formula  space group  case  functional  displacement d_max of the most displaced host atom [Å]
BaScIrO6  P312, trigonal  neutral native Ba interstitial, calculated in a cell of 27 atoms  r²SCAN  0.449
Zn3Se2Te  P3m1, trigonal  neutral interstitial H atom, calculated in a cell of 48 atoms  r²SCAN  0.324
BaTeSe2  C2/c, monoclinic  neutral Se monovacancy, calculated in a cell of 32 atoms  GGA-PBEsol  0.344
NaBeAs  P6_3/mmc, hexagonal  neutral native As interstitial, calculated in a cell of 54 atoms  r²SCAN  1.177